Simulation summary

r2SCAN, against HSE06's band edges predicts that a H interstitial in monoclinic Zn2Si2AsP3 (space group C2, No. 5) has a donor ionization energy ΔE_D from the conduction band edge of 0.73 eV, an acceptor transition level relative to the valence band maximum of 1.17 eV, a deepest defect level measured from the nearest band edge of 0.73 eV and a formation energy of H_i⁺ at the VBM relative to H2 gas of 0.79 eV.
r2SCAN, against HSE06's band edges predicts that Mo substituting for Ta in calciotantite (CaTa4O11) has a donor ionization energy ΔE_D from the conduction band edge of 2.06 eV, an acceptor transition level relative to the valence band maximum of 3.71 eV and a deepest defect level measured from the nearest band edge of 2.06 eV.
r2SCAN, against HSE06's band edges predicts that Si on V's site in beta-Zn2V2O7 (space group C2/m) has a donor ionization energy ΔE_D from the conduction band edge of 2.89 eV, a deepest defect level measured from the nearest band edge of 0.73 eV, an acceptor transition level relative to the valence band maximum of 0.73 eV, a classical capture barrier height in the configuration coordinate diagram of 0.67 eV and a photon energy at the acceptor emission maximum of 1.74 eV.
r2SCAN+rVV10, against HSE06's band edges gives Sb substituting for Se in orthorhombic ordered GeSe0.5S0.5 (space group Pmc2_1, No. 26) a donor ionization energy ΔE_D from the conduction band edge of 1.34 eV, an acceptor transition level relative to the valence band maximum of 0.21 eV and a deepest defect level measured from the nearest band edge of 0.21 eV.